PBEsol+DMFT predicts that Cr1 Li1 O2 (space group C2/m, no. 12) has a largest lasting moment of a d shell in the paramagnet of 2.872 μB and a largest instantaneous moment of a d shell of 3.023 μB.

PBEsol+DMFT predicts that Mg1 O6 Ta1 Ti2 (space group R3, no. 146) (biaxially strained by -1.6% in the (0001) plane) has a largest lasting moment of a d shell in the paramagnet of 0.544 μB, a largest instantaneous moment of a d shell of 1.446 μB and a mass enhancement of the quasiparticles of 1.467.

PBEsol+DMFT gives Au1 S2 V1 (space group R-3m, no. 166) (external pressure of 15 GPa) a largest lasting moment of a d shell in the paramagnet of 0.223 μB, a largest instantaneous moment of a d shell of 1.823 μB and a mass enhancement of the quasiparticles of 1.223.

PBEsol+DMFT predicts that Al2 Co1 Pt1 (space group P2₁, no. 4) (uniaxial strain ∥ [100]: +1.5%, transverse dimensions constant) has a largest lasting moment of a d shell in the paramagnet of 0.439 μB, a largest instantaneous moment of a d shell of 1.394 μB and a mass enhancement of the quasiparticles of 1.587.

PBEsol+DMFT gives Sc3VCo4 (space group R-3m) a largest lasting moment of a d shell in the paramagnet of 0.568 μB, a largest instantaneous moment of a d shell of 2.025 μB and a mass enhancement of the quasiparticles of 1.778.

PBEsol+DMFT gives Al2 Cu3 Mn1 (space group P4/mmm, no. 123) (at the lattice parameters of MnRu₃Al₂) a largest lasting moment of a d shell in the paramagnet of 3.468 μB and a largest instantaneous moment of a d shell of 3.616 μB.

PBEsol+DMFT gives Al6 Co1 Ni2 Pt3 (space group Pm, no. 6) (at the lattice parameters of CoNi₂Cu₃Al₆) a largest lasting moment of a d shell in the paramagnet of 0.361 μB, a largest instantaneous moment of a d shell of 1.339 μB and a mass enhancement of the quasiparticles of 1.293.

PBEsol+DMFT gives B2 Mn2 Si1 (space group Cmmm, no. 65) a largest lasting moment of a d shell in the paramagnet of 0.367 μB, a largest instantaneous moment of a d shell of 1.846 μB and a mass enhancement of the quasiparticles of 1.490.

PBEsol+DMFT gives Au3 Cu3 Ni2 (space group P2/m, no. 10) a largest lasting moment of a d shell in the paramagnet of 0.394 μB, a largest instantaneous moment of a d shell of 1.016 μB and a mass enhancement of the quasiparticles of 2.074.

PBEsol+DMFT predicts that Mn4 Ru1 Zr5 (space group P4/mmm, no. 123) has a largest lasting moment of a d shell in the paramagnet of 0.844 μB, a largest instantaneous moment of a d shell of 2.101 μB and a mass enhancement of the quasiparticles of 1.593.

PBEsol+DMFT predicts that Cr2GaN (space group P63/mmc) has a largest lasting moment of a d shell in the paramagnet of 2.128 μB and a largest instantaneous moment of a d shell of 2.782 μB.

PBEsol+DMFT predicts that Ti₂AlC MAX phase (space group P6₃/mmc, no. 194) has a largest lasting moment of a d shell in the paramagnet of 0.063 μB, a largest instantaneous moment of a d shell of 1.553 μB and a mass enhancement of the quasiparticles of 1.103.

PBEsol+DMFT gives Al1 Ir2 V1 (space group Fm-3m, no. 225) (at the lattice parameters of Mn₂VAl) a largest lasting moment of a d shell in the paramagnet of 1.042 μB, a largest instantaneous moment of a d shell of 2.040 μB and a mass enhancement of the quasiparticles of 1.542.

PBEsol+DMFT gives Co1 Ni1 Pd1 V1 (space group Pmmm, no. 47) a largest lasting moment of a d shell in the paramagnet of 0.347 μB, a largest instantaneous moment of a d shell of 1.942 μB and a mass enhancement of the quasiparticles of 1.470.

PBEsol+DMFT predicts that Cr1 H6 La1 (space group R-3m, no. 166) has a largest lasting moment of a d shell in the paramagnet of 3.155 μB and a largest instantaneous moment of a d shell of 3.353 μB.

PBEsol+DMFT gives Fe4 Mn1 Pt1 (space group Cmmm, no. 65) a largest lasting moment of a d shell in the paramagnet of 3.618 μB and a largest instantaneous moment of a d shell of 3.766 μB.

PBEsol+DMFT predicts that Mn1 Pt2 Ta1 (space group I4/mmm, no. 139) has a largest lasting moment of a d shell in the paramagnet of 2.872 μB and a largest instantaneous moment of a d shell of 3.190 μB.

PBEsol+DMFT predicts that Cu2 Ni1 Pd3 (space group P4/mmm, no. 123) has a largest lasting moment of a d shell in the paramagnet of 0.892 μB and a largest instantaneous moment of a d shell of 1.059 μB.

PBEsol+DMFT predicts that Ba1 S3 Ti1 (space group Pm-3m, no. 221) has a largest lasting moment of a d shell in the paramagnet of 0.034 μB and a largest instantaneous moment of a d shell of 1.461 μB.

PBEsol+DMFT gives Ca1 Ni2 O4 Sb2 Se2 (space group I4/mmm, no. 139) (+1.2% [110] uniaxial strain) a largest lasting moment of a d shell in the paramagnet of 0.128 μB, a largest instantaneous moment of a d shell of 1.024 μB and a mass enhancement of the quasiparticles of 1.369.

PBEsol+DMFT predicts that Ca1 O6 Rh2 (space group P-31m, no. 162) (at the lattice parameters of SrRh₂O₆) has a largest lasting moment of a d shell in the paramagnet of 0.612 μB, a largest instantaneous moment of a d shell of 1.585 μB and a mass enhancement of the quasiparticles of 1.452.

PBEsol+DMFT gives Cr1 Mn2 S6 Sn1 (space group R3, no. 146) a largest lasting moment of a d shell in the paramagnet of 4.092 μB and a largest instantaneous moment of a d shell of 4.193 μB.

PBEsol+DMFT gives Cd3 V1 (space group Pm-3m, no. 221) (remark: not the ground state) a largest lasting moment of a d shell in the paramagnet of 3.864 μB and a largest instantaneous moment of a d shell of 4.008 μB.

PBEsol+DMFT predicts that Mn7 Pt1 (space group P4/mmm, no. 123) (remark: not the ground state) has a largest lasting moment of a d shell in the paramagnet of 2.004 μB, a largest instantaneous moment of a d shell of 2.741 μB and a mass enhancement of the quasiparticles of 2.822.